* [1-10] Σ3 asymmetric tilt GB of face-centered cubic Al, boundary plane (22-1)/(001): DFT-r2SCAN nearest-neighbor Al-Al distance (shortest) 2.71 Å